## W-doped InGaZnO4 (R3m, 4% of In sites, 4.9×10²⁰ cm⁻³), Ga/Zn layer-ordered crystal, charge-neutral dopants repeated periodically, cell at the pristine-host r2SCAN lattice, dopant site 3m, spin-orbit omitted
r2SCAN results
remark: not checked against measurements; dopant states pin the Fermi level, so the carrier count is an estimate
rms electron–impurity matrix element times supercell volume at momentum transfer 0.50 Å⁻¹, 0.80 eV from the band edge: 55 eV Å³

## cubic SrTiO3 (Pm-3m) with Si at 6.25% of the Ti positions and a dopant density of 1.0 × 10²¹ /cm³, periodic dopants in the neutral charge state, lattice vectors of the r2SCAN-relaxed undoped host, spin-orbit effects omitted
TASK on r2SCAN geometries results
remark: not checked against measurements
rms electron–impurity matrix element times supercell volume at momentum transfer 0.80 Å⁻¹, 0.09 eV from the band edge: 56 eV Å³

## BP (F-43m) with Sn on 1.56% of the B sites (6.7×10²⁰ cm⁻³), periodic array of neutral dopants, at the undoped r2SCAN lattice, no spin-orbit coupling
TASK on r2SCAN geometries results
remark: not checked against measurements
rms electron–impurity matrix element times supercell volume at momentum transfer 0.69 Å⁻¹, 0.04 eV from the band edge: 3 eV Å³

## N-site-doped AlN (P63mc, [As]/([As]+[N]) = 2.78%, N_As = 1.3×10²¹ cm⁻³), periodic dopants in the neutral charge state, lattice vectors of the r2SCAN-relaxed undoped host, spin-orbit effects omitted
TASK on r2SCAN geometries results
remark: not checked against measurements
rms electron–impurity matrix element times supercell volume at momentum transfer 0.63 Å⁻¹, 0.80 eV from the band edge: 86 eV Å³